{"compound": "NaCo₅O₃F₅", "space_group": "Cm", "system": "neutral Co vacancy (next to 4 F and 2 O), 28-atom simulation cell", "method": "PBE", "remark": "not the ground state", "calculated E_gap (HOMO-LUMO) [eV]": 0.000}